Calculated properties

At the PBEsol level, GaZnZr in F-43m shows a volume of 18 Å³ per atom. At the r2SCAN level, Mg2AsH in R-3m shows a lowest optical phonon at the zone centre (negative if imaginary) of -419.5 cm⁻¹. At the HSE12s level, LaPtGe3 in I4mm (+3% uniaxial strain along [001]) shows a computed band gap of 0.0 eV. At the HSE06 level, Lu6P3TeSe2 in C2/m shows a volume of 23 Å³ per atom. At the PBEsol level, ZrBi2SrO6 in R3 shows an electron effective mass of 0.87 electron masses. According to EAM (force field), NiCo7Ti4 in P2/m (remark: without LO-TO splitting) has a highest zone-center phonon of 412 cm⁻¹. At the WC level, Sn2NiCo2 in R3m shows a density of states within about 0.2 eV of the Fermi level of 0.715 states/eV per atom. According to M06, Pb3BeS4 in I-42m has a computed smallest direct gap of 1.315 eV. At the HSE06 level, RbKAgNbO4 in I-4 shows a formation energy of -1.9 eV per atom. At the PET-OMat-S (machine-learned potential) level, Zn2RhTi3 in P4mm shows a formation energy of -0.4 eV per atom. According to WC, CuPtW in P4/nmm (remark: without LO-TO splitting) has a highest zone-center phonon of 254 cm⁻¹. According to r2SCAN, α-Zn2V2O7 in C2/c (+1.5% shear strain between [010] and [100]) has a lowest optical phonon at the zone centre (negative if imaginary) of 73.31 cm⁻¹, a mean electronic relative permittivity of 4.149 and a long-wavelength refractive index (mean over directions) of 2.037. According to CHGNet 0.3.0 (machine-learned potential), YGe3 in Cmcm has a lowest optical phonon at the zone centre (negative if imaginary) of -36.32 cm⁻¹. According to rMGGAC, WY6O12 in R-3 (uniaxially strained by -2.4% along [0001]) has a computed smallest direct gap of 3.831 eV. According to MACE-MPA-0 (machine-learned potential), LiAg3O2 in Amm2 has a highest zone-centre vibration of the computed cell of 586.8 cm⁻¹. At the LMBJ level, NaMnCl3 in R-3 shows a largest spin moment on one atom of 4.505 μB. According to PBEsol, In5NP3As in R3m has a shear modulus (Hill average) of 28.85 GPa, a Young's modulus (Hill average) of 75.97 GPa, an elastic constant C11 of 110.2 GPa, an elastic constant C12 of 49.83 GPa, an elastic constant C13 of 42.67 GPa and an elastic constant C33 of 132.0 GPa. According to HSE06, Zn4ScLa in P6/mmm has a volume of 21 Å³ per atom. When CaCl2 (Pnnm) is measured, the band gap is 10.5 eV (single crystal, XPS and quantum yield). According to r2SCAN, cotunnite-type CaCl2 has a computed band gap of 5.7 eV. At the r2SCAN level, PbB2Se4 in I422 shows a mean electronic relative permittivity of 8.529, a long-wavelength refractive index (mean over directions) of 2.920 and a birefringence (extraordinary less ordinary index) of -0.074. At the r2SCAN level, In2Sr3O6 in I4/mmm shows a volume of 16 Å³ per atom. At the r2SCAN+SOC level, Cu3Ti in P6_3/mmc shows a formation energy of 0.0 eV per atom. According to GFN1-xTB (tight binding), Ga2InP2As in I-4m2 (at p = 1 GPa) has a lowest optical phonon at the zone centre (negative if imaginary) of 60.19 cm⁻¹. According to r2SCAN, SnNi2 in Fd-3m has a formation energy of 0.1 eV per atom.